Computed values

crystal, symmetry, case, functional, conduction-band effective mass [m_0]
β-NOTa, P2_1/c, -3.6% [001] uniaxial strain, DFT-PBE, 0.88